Compound & Case & Functional & Remark & Result \\
\hline
amorphous Al$_2$O$_3$ with 7.2×10¹⁴ OH/cm² & reaction C4H10O3P* + H* → C4H10 + HO3P* at a full inhibitor layer of butylphosphonic acid (bound by BuPO3H2 + OH* → PC4H10O3* + H2O; 5.4 per nm²), in-plane cell area 1.11 nm² & transition-state theory on optB88-vdW//r2SCAN+rVV10 & r2SCAN+rVV10 missed its lab check on layers' densities and losses; a higher saddle may lie on the way; one patch of a glass that a learned potential made; other bonds change too; the slab has a lower form; with estimated vibrations & log10 of the forward rate coefficient in s⁻¹ at 250 °C -18.8 \\
regular Si–O bond near the interface between amorphous SiO$_2$ and amorphous HfO$_2$ on top of it & 1.3 Å into the amorphous SiO2 from interface 1, total charge 0, reaction: Si-O + a free H atom → Si• + H-O & DFT-HSE06 & one path at one site in one model; the bonds that change differ from those named; the path may cross electronic states; an end point may not be fully relaxed; more than one step, with one saddle converged; not checked against measurements & energy of the transition state relative to the neutral site alone and a free H atom 2.01 eV \\
reaction Si(OH)$_2$F-OSi(OH)$_3$ + HF + H$_3$PO$_4$ (aq, Si-O cleavage, SiO$_2$ cluster model) & reactants plus 3 explicit H2O, preformed etchant complex conc. 1 M, associative mechanism & ωB97M-V/SMD//B3LYP-D4 & this method missed its lab check; the change with temperature is unreliable & activation free energy at 80 °C (largest rise from the reactants or any earlier minimum) 61.8 kJ mol⁻¹; log10 of the per-bond transition state theory rate in s⁻¹ at 80 °C with 1 M preformed etchant complex 3.7; activation free energy at 160 °C (largest rise from the reactants or any earlier minimum) 82.3 kJ mol⁻¹; log10 of the per-bond transition state theory rate in s⁻¹ at 160 °C with 1 M preformed etchant complex 3.0 \\
clean W(110) surface & reaction Hf(NMe2)4 → C8H23HfN4* + H* (by C-H scission; Hf(NMe2)4 = tetrakis(dimethylamido)hafnium) at a full inhibitor layer of trimethoxy(propyl)silane (bound by Si(nPr)(OMe)3 → SiC5H13O2* + CH2O* + ½ H2; 2.0 per nm²), in-plane cell area 1.48 nm² & r2SCAN+rVV10 & not checked against measurements; the inhibitors move aside, over an unknown barrier & ΔE, separated reactants → adsorbed products -0.39 eV \\
Si substituting for Ni at the metastable form of the coincidence interface of Si-terminated NiSi2(111) with N-terminated TiN(111) & TiN strained -2.8% and -2.8% to fit a 7:12 surface-cell match at 10.9°, antisite density one per 0.88 nm² & DFT-r2SCAN & this method missed its lab check; an idealized interface, with no sites tried inside the TiN; the clean interface may be only metastable; the conductor would break within itself first; the fracture surfaces are metastable & ΔW$_{sep}$ per antisite (Rice–Wang), antisite on the TiN fracture surface, negative if embrittling -1.08 eV; change in the work of separation per unit area, antisite atom on the TiN fracture surface -0.20 J m⁻² \\
gaseous IrH(EtCp)(NH2) & - & ωB97X-D3(BJ) & - & μ 2.34 D \\
a-Si$_3$N$_4$ with 4.3 NH$_2$/nm² and 4.3 NH/nm² & reaction [C5H7O2]* + Mo(NtBu)2(NMe2)2 → NMe2* + [C5H7O2]Mo(NtBu)2(NMe2) (Mo(NtBu)2(NMe2)2 = bis(tert-butylimido)bis(dimethylamido)molybdenum) at a full inhibitor layer of acetylacetone (enol) (bound by Hacac + NH2* → C5H7O2* + NH3; 3.4 per nm²), less one molecule per cell,, A = 1.16 nm², P = 10 Pa & transition-state theory on r2SCAN+rVV10 & not checked against measurements; crowded by its periodic images; from a constrained structure, not a true saddle; its edge-sharing tetrahedra may be unusually reactive; one patch of a glass that a learned potential made; the slab has a lower form; with estimated vibrations & log10 of the prefactor of the reaction from the adsorbed state in s⁻¹ at 250 °C 10.7; log10 of the forward rate constant from the adsorbed state (s⁻¹) at 250 °C -32.1 \\
charge-compensated Gd/Ge co-doped polar orthorhombic ZrO$_2$ (Pca2_1) with Gd on 6.25% and Ge on 3.12% of cation sites and vacancies on 1.56% of O sites & zero stress, single Zr$_{29}$Gd$_2$GeO$_{63}$ SQS cell, homogeneous polarization switching with polar and spacer layers interchanged & HSE06 on r2SCAN+rVV10 geometries & 4f levels left out & calculated bandgap (at the transition state) 5.24 eV \\